Simulation summary

[r2SCAN+D4] GeTe7Y2 (space group Cmm2): magnetization M = 0.0 μB/atom